Computed values

Task: estimate the DFT-HSE06 result for a (11-20)-cut slab of titanium tin nitride Ti2SnN (slab thickness of about 8 Å, indexed in the ordered cell, Sn atoms nearest the surface replaced with Ge) (remark: doubtful).
Answer: work function φ 3.51 eV

Task: estimate the DFT-PBEsol result for the (110) surface of SrCaInN (Cmcm) (10.6 Å film).
Answer: work function φ 2.62 eV